Computed values

According to r²SCAN, AuPdFe (space group Cmcm, no. 63) has a mean interband ε2 from 800 to 2500 nm of 28.
At the r2SCAN+rVV10 level, PuSrBr4 (space group R-3m, no. 166) shows a nearest neighbours (Pu–Br) of 3.14 Å and a nearest neighbours (Sr–Br) of 3.16 Å.